DFT results

Ir2MnTe6 [C2/m] by PBEsol+DMFT → long-time d-shell moment in the paramagnet (maximum over sites) 3.218 Bohr magnetons, max. instantaneous d moment 3.442 Bohr magnetons
MnGa2SbO8 [Cmmm], neutral O vacancy (next to 1 Ga, 1 Mn and 1 Sb), 24-atom cell by PBEsol+DMFT → long-time d-shell moment in the paramagnet (maximum over sites) 2.980 Bohr magnetons, max. instantaneous d moment 3.174 Bohr magnetons
zirconium trisulfide (ZrS3) [P21/m], Co-on-Zr substitution, 1-in-8 replacement by PBEsol+DMFT → long-time d-shell moment in the paramagnet (maximum over sites) 1.305 Bohr magnetons, max. instantaneous d moment 1.788 Bohr magnetons
Ba2MnO4 [I4/mmm] by PBEsol+DMFT (remark: not the ground state) → long-time d-shell moment in the paramagnet (maximum over sites) 2.974 Bohr magnetons, max. instantaneous d moment 3.179 Bohr magnetons
Mn6BGe2 [P-62m] by PBEsol+DMFT → long-time d-shell moment in the paramagnet (maximum over sites) 2.878 Bohr magnetons, max. instantaneous d moment 3.201 Bohr magnetons
Ti3FeS6 [P-31c], neutral Ti self-interstitial, 40-atom supercell by PBEsol+DMFT → long-time d-shell moment in the paramagnet (maximum over sites) 2.969 Bohr magnetons, max. instantaneous d moment 3.110 Bohr magnetons
bcc iron [Im-3m], substitutional Al impurity, 1-in-32 replacement by PBEsol+DMFT → long-time d-shell moment in the paramagnet (maximum over sites) 1.825 Bohr magnetons, max. instantaneous d moment 2.360 Bohr magnetons
iron monoboride (FeB) [Cmcm], Bi-on-Fe substitution, 1-in-12 replacement by PBEsol+DMFT → long-time d-shell moment in the paramagnet (maximum over sites) 1.259 Bohr magnetons, max. instantaneous d moment 2.060 Bohr magnetons
Zr2NiAsP [P63/mmc], neutral Ni-on-As antisite, 30-atom supercell by PBEsol+DMFT → long-time d-shell moment in the paramagnet (maximum over sites) 0.098 Bohr magnetons, max. instantaneous d moment 1.039 Bohr magnetons
Nb8Pd, slab model of the (001) surface, ≈14-Å-thick layer, film plane {110} in the underlying cubic frame, outermost Nb exchanged for Zr by PBEsol+DMFT → long-time d-shell moment in the paramagnet (maximum over sites) 0.121 Bohr magnetons, max. instantaneous d moment 1.751 Bohr magnetons, m*/m_band 1.062
(100) YCoRuGe2 surface [I-4m2], d_slab = 6.1 Å by PBEsol+DMFT → long-time d-shell moment in the paramagnet (maximum over sites) 0.469 Bohr magnetons, max. instantaneous d moment 1.470 Bohr magnetons, m*/m_band 1.368
Co10CuNi [Cm] by PBEsol+DMFT → long-time d-shell moment in the paramagnet (maximum over sites) 0.909 Bohr magnetons, max. instantaneous d moment 1.639 Bohr magnetons, m*/m_band 2.294